Task: estimate the PBEsol result for Si at the coincidence interface of Mo(110) with N-terminated WC-type TaN(0001) (one solute atom per 1.05 nm², matched at 15:14 surface cells, rotated by 0.4°, TaN strained by 1.4% and -0.7%) (remark: the same calculation in r2SCAN missed its lab check; an idealized interface, with no sites tried inside the TaN; the fracture surfaces are metastable).
Answer: Rice-Wang change in the work of separation per solute atom (negative if embrittling) (solute on the TaN fracture surface) -0.97 eV

Task: estimate the B2GP-PLYP-D3(BJ)//ωB97X-D3(BJ) result for the gas-phase dissociative ionization e⁻ + Se(NEtMe)2 → Se(NEtMe) + NEtMe⁺ (rearranged) + 2 e⁻ (remark: not checked against measurements).
Answer: thermochemical threshold energy at 0 K 6.91 eV